DFT results

According to scalar-relativistic LDA, an isolated system of one neutral zinc atom and one neutral hafnium atom (lowest electronic state found, relative to the separated-atom limit) (remark: not checked against measurements; lacks spin-orbit coupling, which matters here) has a pair interaction energy at an interatomic distance of 1.6 Å of 11.03 eV, a pair interaction energy at an interatomic distance of 1.8 Å of 4.467 eV, a pair interaction energy at an interatomic distance of 2 Å of 1.328 eV, a pair interaction energy at an interatomic distance of 2.2 Å of -0.110 eV, a pair interaction energy at an interatomic distance of 2.4 Å of -0.692 eV and a pair interaction energy at an interatomic distance of 2.6 Å of -0.849 eV.
According to scalar-relativistic LDA, an isolated system of one neutral boron atom and one neutral indium atom (lowest electronic state found, relative to the separated-atom limit) (remark: not checked against measurements) has a pair interaction energy at an interatomic distance of 0.125 Å of 11131.7 eV, a pair interaction energy at an interatomic distance of 0.15 Å of 8106.6 eV, a pair interaction energy at an interatomic distance of 0.2 Å of 4787.0 eV, a pair interaction energy at an interatomic distance of 0.25 Å of 3018.8 eV, a pair interaction energy at an interatomic distance of 0.3 Å of 1982.6 eV and a pair interaction energy at an interatomic distance of 0.35 Å of 1356.4 eV.
At the scalar-relativistic LDA level, the isolated neutral Xe–Xe diatomic system (lowest electronic state found, relative to the separated-atom limit) (remark: the same calculation in r2SCAN missed its lab check on noble gases' repulsion below 80 eV) shows a pair interaction energy at an interatomic distance of 0.8 Å of 815.9 eV, a pair interaction energy at an interatomic distance of 0.9 Å of 531.2 eV, a pair interaction energy at an interatomic distance of 1 Å of 352.9 eV, a pair interaction energy at an interatomic distance of 1.1 Å of 242.2 eV, a pair interaction energy at an interatomic distance of 1.2 Å of 171.2 eV and a pair interaction energy at an interatomic distance of 1.3 Å of 123.5 eV.
According to scalar-relativistic ωB97M-V, an isolated system of one neutral technetium atom and one neutral iridium atom (lowest electronic state found, relative to the separated-atom limit) (remark: not checked against measurements; lacks spin-orbit coupling, which matters here) has a pair interaction energy at an interatomic distance of 1.8 Å of 0.010 eV and a pair interaction energy at an interatomic distance of 2 Å of -1.828 eV.